Computed values

Q: What does DFT (r2SCAN) give for Mg5S4Se (#139)?
A: The Θ_D (elastic) is 536.6 K.

Task: estimate the hybrid DFT (HSE06) result for Zn2Ca2Ba (#65).
Answer: Θ_D (elastic) 194.7 K

Task: estimate the hybrid DFT (HSE06) result for PdRhTa2 (#123).
Answer: Θ_D (elastic) 321.6 K

Task: estimate the DFT (PBEsol) result for AlAuMg2Te4 (#121).
Answer: Θ_D (elastic) 176.8 K

Task: estimate the DFT (PBEsol) result for Cd4S2SeTe (Amm2).
Answer: Θ_D (elastic) 188.5 K

Q: What does DFT (LDA) give for Al4NAs2P (#82)?
A: The Θ_D (elastic) is 497.8 K.

Q: What does PET-OMat-S (machine-learned potential) give for Ir2FeCr5N2 (#139)?
A: The Θ_D (elastic) is 506.4 K.

Q: What does vdW-DF2 give for Cs2RbInF4 (P2/m)?
A: The Θ_D (elastic) is 178.7 K.

Task: estimate the DFT (PBEsol) result for SnGe2Te6 (#15).
Answer: Θ_D (elastic) 130.3 K

Task: estimate the DFT (PBEsol) result for GaZnY2 (#123).
Answer: Θ_D (elastic) 308.9 K

Task: estimate the hybrid DFT (HSE06) result for Ag2LaAl (#166).
Answer: Θ_D (elastic) 222.8 K

Q: What does DFT (LDA) give for Al3CuP2Se2 (#115)?
A: The Θ_D (elastic) is 387.2 K.